We ran DFT (r2SCAN) on a random alloy of Cu2Cd0.5Mn0.5SnS4 [I-42m] and found that its average Cd–S nearest-neighbor distance is 2.54 Å and its average Mn–S nearest-neighbor distance is 2.42 Å. We ran DFT (r2SCAN) on a substitutionally disordered alloy of TaTiAlC [P6_3/mmc] and found that its average Ta–C nearest-neighbor distance is 2.16 Å and its average Ti–C nearest-neighbor distance is 2.12 Å. We ran DFT (r2SCAN) on a random alloy of Gd0.625Y0.375VO4 [I41/amd] and found that its average Gd–O nearest-neighbor distance is 2.40 Å and its average Y–O nearest-neighbor distance is 2.38 Å. When a substitutionally disordered alloy of SnSe1−xTex (x = 0.9) [Pnma] is calculated with r2SCAN+rVV10, the average Sn–Se nearest-neighbor distance is 2.78 Å and the average Sn–Te nearest-neighbor distance is 2.97 Å. We ran r2SCAN+rVV10 on a random alloy of Pb0.233La0.767S [Fm-3m] and found that its average Pb–S nearest-neighbor distance is 2.96 Å and its average La–S nearest-neighbor distance is 2.95 Å. When a substitutionally disordered alloy of (ScxIn1−x)2Ge2O7 (x = 0.9) [C2/m] is calculated with DFT (r2SCAN), the average Sc–O nearest-neighbor distance is 2.13 Å and the average In–O nearest-neighbor distance is 2.19 Å. We ran DFT (r2SCAN) on a substitutionally disordered alloy of InxGa1−xN (x = 0.5) [P6_3mc] and found that its average In–N nearest-neighbor distance is 2.14 Å and its average Ga–N nearest-neighbor distance is 1.97 Å. When a substitutionally disordered alloy of CaVxSn1−xO3 (x = 0.625) [Pnma] is calculated with r2SCAN+U, the average V–O nearest-neighbor distance is 1.95 Å and the average Sn–O nearest-neighbor distance is 2.04 Å. We ran DFT (r2SCAN) on a substitutionally disordered alloy of Ag0.75Cu2.25PS4 [Pmn2_1] and found that its average Ag–S nearest-neighbor distance is 2.50 Å and its average Cu–S nearest-neighbor distance is 2.31 Å. When a substitutionally disordered alloy of CaxSr1−xNi4O8 (x = 0.6) [R-3m] is calculated with r2SCAN+U, the average Ca–O nearest-neighbor distance is 2.39 Å and the average Sr–O nearest-neighbor distance is 2.48 Å. We ran DFT (r2SCAN) on a substitutionally disordered alloy of YxLa1−xOF (x = 0.238) [P4/nmm] and found that its average Y–O nearest-neighbor distance is 2.27 Å, its average Y–F nearest-neighbor distance is 2.55 Å, its average La–O nearest-neighbor distance is 2.38 Å and its average La–F nearest-neighbor distance is 2.61 Å. We ran DFT (r2SCAN) on a substitutionally disordered alloy of Ag1−xAlx (x = 0.254) [Fm-3m] and found that its average Ag–Ag nearest-neighbor distance is 2.90 Å, its average Ag–Al nearest-neighbor distance is 2.83 Å and its average Al–Al nearest-neighbor distance is 2.91 Å. We ran r2SCAN+rVV10 on a random alloy of Zr0.857W0.143S2 [P-3m1] and found that its average Zr–S nearest-neighbor distance is 2.56 Å and its average W–S nearest-neighbor distance is 2.47 Å. When a random alloy of W0.381Mo0.619S2 [P63/mmc] is calculated with r2SCAN+rVV10, the average W–S nearest-neighbor distance is 2.40 Å and the average Mo–S nearest-neighbor distance is 2.41 Å. We ran r2SCAN+U on a random alloy of Ni0.75Mg0.25MoO4 [P2/c] and found that its average Ni–O nearest-neighbor distance is 2.06 Å and its average Mg–O nearest-neighbor distance is 2.08 Å. We ran DFT (r2SCAN) on a random alloy of Ag0.746Pt0.254 [Fm-3m] and found that its average Ag–Ag nearest-neighbor distance is 2.87 Å, its average Ag–Pt nearest-neighbor distance is 2.86 Å and its average Pt–Pt nearest-neighbor distance is 2.81 Å.